{"compound": "tetragonal intermetallic CaHf₄Zn₅", "space_group": "P4/mmm, No. 123", "method": "PET-OMAD-S (machine-learned potential)", "elastic tensor component C44 [GPa]": 63.73, "ν (Hill average)": 0.318, "longitudinal wave speed cL in a polycrystal [km/s]": 3.833, "S-wave velocity of the polycrystalline material [km/s]": 1.981, "Debye characteristic temperature from elastic data [K]": 250.5}
{"compound": "ThFe2Ge2", "space_group": "I4/mmm", "system": "neutral Th vacancy, 25-atom cell, from the pure elements", "method": "r²SCAN", "remark": "doubtful: it includes the strain energy of another functional's geometry", "ΔEf [eV]": 4.92}
{"compound": "monoclinic Bi3 Cs3 S3 Se2 Te1", "space_group": "Cm, No. 8", "method": "GGA-PBEsol", "remark": "doubtful", "⟨ε∞⟩": 9.070, "polarization-averaged long-wavelength refractive index": 3.012}
{"compound": "monoclinic cesium rubidium lanthanum fluoride (CsRb₂LaF₆)", "space_group": "C2/m, No. 12", "system": "(010) slab, 14.0 Å film", "method": "HSE06", "nearest-neighbor distance averaged over all atoms [angstrom]": 2.463, "film thickness t from the outermost nuclear positions [angstrom]": 12.73, "shortest interatomic contact [angstrom]": 2.245}
{"compound": "Pb7Se5Te2", "space_group": "C2/m", "system": "neutral Se vacancy (site 3 of 3), 42-atom cell, from the pure elements", "method": "GGA-PBEsol", "ΔEf [eV]": 2.23}
{"compound": "Ca", "system": "(0001) film, about 13 Å thick", "method": "HSE06", "workfunction [eV]": 3.18}
{"compound": "Mn3BeSe4", "space_group": "P-43m", "method": "r²SCAN", "remark": "not the ground state", "net spin moment [μB per atom]": 1.88}
{"compound": "La5CoSn", "space_group": "P4/mmm", "system": "neutral Co-on-Sn antisite, 28-atom cell, from the pure elements", "method": "BEEF-vdW", "remark": "doubtful: it includes the strain energy of another functional's geometry", "ΔEf [eV]": 2.98}
{"compound": "CsMgBi", "space_group": "P4/nmm", "system": "(100) surface, 10.0 Å film", "method": "PET-MAD-S 1.6 (machine-learned potential)", "specific surface energy [J m⁻²]": 0.37}
{"compound": "monoclinic intermetallic SrCaAu₃Ag", "space_group": "C2, No. 5", "method": "r²SCAN", "mean atomic volume [Å³ per atom]": 24.2}
{"compound": "SrMgTiPt2", "space_group": "I-4m2", "system": "(100) surface, 4.3 Å film", "method": "r²SCAN", "calculated energy gap [eV]": 0.00}
{"compound": "orthorhombic intermetallic Ba₃CaMg", "space_group": "Cmcm, No. 63", "method": "r²SCAN", "unit cell dimension a [angstrom]": 6.443, "cell length b [angstrom]": 25.02, "cell length c [angstrom]": 6.413}
{"compound": "KTcO3", "space_group": "P21/m", "system": "(001) surface, 13.0 Å film", "method": "GGA-PBEsol", "nearest-neighbor distance averaged over all atoms [angstrom]": 1.985, "film thickness t from the outermost nuclear positions [angstrom]": 11.01, "shortest interatomic contact [angstrom]": 1.693}
{"compound": "Ce2Si7", "space_group": "Cmmm", "system": "(110) surface, 5.7 Å film", "method": "HSE06", "DOS within ~0.2 eV of EF [states/eV per atom]": 0.368}
{"compound": "rock-salt GaN", "space_group": "Fm-3m", "method": "GGA-PBEsol", "unit cell dimension a [angstrom]": 4.219}
{"compound": "NiRh7Pd2", "space_group": "C2", "method": "MACE-MPA-0 (machine-learned potential)", "mean atomic volume [Å³ per atom]": 14.1}
{"compound": "rhombohedral potassium titanium sulfide (KTiS₂)", "space_group": "R3m, No. 160", "system": "(112̄0) slab, 5.3 Å film", "method": "GGA-PBEsol", "calculated energy gap [eV]": 0.00}
{"compound": "CsInBr2", "space_group": "C2/c", "method": "GGA-PBEsol", "mean atomic volume [Å³ per atom]": 40.6}
{"compound": "Nb3Ge2", "space_group": "P4/mbm", "method": "optB88-vdW", "remark": "doubtful: it includes the strain energy of another functional's geometry", "enthalpy of formation [eV atom⁻¹]": -0.30}
{"compound": "manganese tetraboride", "system": "thin film exposing the (010) face, about 11 Å thick, with Ga for the outermost B", "method": "r²SCAN", "remark": "doubtful", "DOS within ~0.2 eV of EF [states/eV per atom]": 0.223, "spin polarization around the Fermi energy [%]": 32.94, "maximum local spin moment [μ_B]": 0.817}
{"compound": "orthorhombic cobalt hafnium zirconium silicide (Co₆Hf₂ZrSi₆)", "space_group": "Fmmm, No. 69", "system": "substitutional gallium impurity at the silicon site (Ga_Si) (site 2 of 2), 1 in 18", "method": "PET-MAD-S 1.6 (machine-learned potential)", "ΔE_sub [eV]": 1.10}
{"compound": "monoclinic ordered RhAs₀.₅Sb₀.₅", "space_group": "P2₁/c, No. 14", "method": "rVV10", "DOS within ~0.4 eV of EF [states/eV per atom]": 0.529}
{"compound": "hexagonal titanium tin nitride (Ti₂SnN)", "space_group": "P6₃/mmc, No. 194", "system": "(112̄0) slab, 6.3 Å film", "method": "r²SCAN", "specific surface energy [J m⁻²]": 1.59}
{"compound": "monoclinic indium tin bismuth antimonide (In₂Sn₂BiSb)", "space_group": "Pm, No. 6", "method": "HSE06", "calculated energy gap [eV]": 0.00}
{"compound": "Ti4Ta2MoWAl16", "space_group": "Pm", "method": "r²SCAN", "remark": "doubtful: the cells may differ in a second way, such as a distortion that only some of them made, so their differences needn't come from the stated change", "DOS within ~0.4 eV of EF [states/eV per atom]": 0.475, "excess enthalpy over a mechanical mixture of Amm2 Ti₂TaMoAl₈ and Amm2 Ti₂TaWAl₈ [meV atom⁻¹]": -1.161}
{"compound": "rhombohedral intermetallic Mg₄NiCu₂", "space_group": "R3̄m, No. 166", "system": "substitutional iron impurity at the nickel site (Fe_Ni), 1 in 4", "method": "GGA-PBEsol", "DOS within ~0.4 eV of EF [states/eV per atom]": 0.505, "spin polarization around the Fermi energy [%]": -23.14, "total magnetization of the cell [μ_B]": 1.927, "maximum local spin moment [μ_B]": 2.299}
{"compound": "MoAl5", "space_group": "P6322", "system": "Zr substituting for Mo, 1 in 8", "method": "HSE06", "remark": "doubtful", "ΔE_sub [eV]": 0.34}
{"compound": "cubic intermetallic Nb₄Co₃IrPb₄", "space_group": "P4̄3m, No. 215", "method": "SevenNet-0 (machine-learned potential)", "S-wave velocity of the polycrystalline material [km/s]": 1.375, "Debye characteristic temperature from elastic data [K]": 173.5}
{"compound": "1T-tantalum disulfide", "method": "rev-vdW-DF2", "enthalpy of formation [eV atom⁻¹]": -1.19, "observed": "TaS2 (phase not stated): formation enthalpy -354 kJ/mol, or -1.223 eV/atom (298.15 K)"}
{"compound": "rhombohedral intermetallic Ni₂CuAl₄", "space_group": "R3m, No. 160", "system": "neutral antisite copper on the nickel sublattice (Cu_Ni) (next to 3 Al, 3 Cu and 6 Ni), 28-atom cell", "method": "GGA-PBEsol", "DOS within ~0.4 eV of EF [states/eV per atom]": 0.440}
{"compound": "tetragonal dysprosium silver telluride (DyAgTe₂)", "space_group": "P4̄2₁m, No. 113", "system": "(001) slab, 4.7 Å film", "method": "HSE06", "remark": "doubtful", "calculated energy gap [eV]": 2.62}
{"compound": "cubic ordered Mg₀.₂₅Zn₀.₇₅S", "space_group": "P4̄3m, No. 215", "method": "r²SCAN", "unit cell dimension a [angstrom]": 5.458}